Calculated properties

non-crystalline SiC hydrogenated to 42 at.% H (cell formula Si<sub>40</sub>C<sub>44</sub>H<sub>60</sub>), reaction Si-Si + HCl → Si-Cl + H-Si of one molecule with one Si-Si bond, at one 2.49 Å bond picked for a low product, with the attacked Si bonded to 1 H, 2 C and 1 Si, and the leaving Si to 3 C and 1 Si at angles of 98°, 107° and 135° to the bond, with the molecule beside it, before it reacts / r2SCAN+rVV10 (remark: the glass is a bond-switching model) / distance between the attacked and leaving Si atoms: 2.48 Å / Si(attacked)–Cl(molecule) distance: 5.32 Å / Cl–H distance (Cl from the molecule, H the transferred atom): 1.32 Å / distance between the leaving Si and the transferred H: 5.47 Å
amorphous SiO_x network with stoichiometry x = 1.5 (represented by Si<sub>44</sub>O<sub>66</sub>), reaction Si-Si + HF → Si-F + H-Si of one molecule with one Si-Si bond, at one 2.37 Å bond picked for a low product, with the attacked Si bonded to 3 O and 1 Si, and the leaving Si to 2 O and 2 Si at angles of 99°, 109° and 117° to the bond, with the molecule beside it, before it reacts / r2SCAN+rVV10 (remark: the glass is a bond-switching model) / distance between the attacked and leaving Si atoms: 2.37 Å / Si(attacked)–F(molecule) distance: 3.36 Å / F–H distance (F from the molecule, H the transferred atom): 0.97 Å / distance between the leaving Si and the transferred H: 4.14 Å
silicon (amorphous, hydrogenated, 10 at.% H, cell formula H<sub>12</sub>Si<sub>108</sub>), reaction Si-Si + NH3 → Si-NH2 + H-Si of one molecule with one Si-Si bond, at one 2.48 Å bond picked for a low transition state, with the attacked Si bonded to 1 H and 3 Si, and the leaving Si to 4 Si at angles of 101°, 118° and 126° to the bond, in the product / r2SCAN+rVV10 (remark: a learned potential made the glass) / distance between the attacked and leaving Si atoms: 4.18 Å / Si(attacked)–N(molecule) distance: 1.71 Å / N–H distance (N from the molecule, H the transferred atom): 2.65 Å / distance between the leaving Si and the transferred H: 1.50 Å
amorphous SiO_x network with stoichiometry x = 1.75 (represented by Si<sub>40</sub>O<sub>70</sub>), reaction Si-Si + HF → Si-F + H-Si of one molecule with one Si-Si bond, at one 2.32 Å bond picked as typical, with the attacked Si bonded to 3 O and 1 Si, and the leaving Si to 2 O and 2 Si at angles of 106°, 106° and 117° to the bond, in the product / r2SCAN+rVV10 (remark: the glass is a bond-switching model) / distance between the attacked and leaving Si atoms: 3.25 Å / Si(attacked)–F(molecule) distance: 1.60 Å / F–H distance (F from the molecule, H the transferred atom): 2.29 Å / distance between the leaving Si and the transferred H: 1.47 Å
Si-rich a-SiN:H with 13 at.% H (Si<sub>52</sub>N<sub>56</sub>H<sub>16</sub> model), reaction Si-Si + HF → Si-F + H-Si of one molecule with one Si-Si bond, at one 2.41 Å bond picked as typical, with the attacked Si bonded to 1 H, 2 N and 1 Si, and the leaving Si to 3 N and 1 Si at angles of 107°, 110° and 111° to the bond, with the molecule beside it, before it reacts / r2SCAN+rVV10 (remark: the glass is a bond-switching model) / distance between the attacked and leaving Si atoms: 2.42 Å / Si(attacked)–F(molecule) distance: 2.53 Å / F–H distance (F from the molecule, H the transferred atom): 1.02 Å / distance between the leaving Si and the transferred H: 3.43 Å